Computed values

formula & case & method & remark & result \\
\hline
dimer-reconstructed Si(100)-(2×1) surface with each dimer atom capped by one H & etch step (*Ge)2(*SiH)SiF + HF(g) + H2O(g) → (*Ge)2SiF2 + *SiH2 + H2O(g) (HF breaking the Si-Si dimer bond, with H2O as the proton's relay; Ge in place of two of the site's Si neighbours), 1.18 nm² supercell & ωB97M-V//r2SCAN+rVV10 & r2SCAN+rVV10 missed its lab check on barriers & barrier height measured from the adsorbed state 1.13 eV; saddle-point energy relative to the separated reactants 0.36 eV; reverse barrier from the adsorbed products 2.25 eV \\
α-cristobalite SiO$_{2}$(101) with 4.9 single Si-OH groups per nm² & reaction O-Hf(NEtMe)3* + tBuOH → O-Hf(NEtMe)2(OtBu)* + HNEtMe (co-reactant's ligand exchange; following O-H* + Hf(NEtMe)4 → O-Hf(NEtMe)3* + HNEtMe; the grafted Hf is bonded to one O and one OH of the surface), 1.63 nm² supercell & ωB97M-V//r2SCAN+rVV10 & r2SCAN+rVV10 missed its lab check on barriers; a higher saddle may lie on the way; a lower path may exist & ΔE‡ (from the adsorbed state) 0.76 eV; ΔE$_{TS}$ with reactants at infinite separation as reference -0.15 eV; reverse barrier from the adsorbed products 1.21 eV; ΔE‡_overall, largest rise from any state to a subsequent one, desorption step included 0.85 eV \\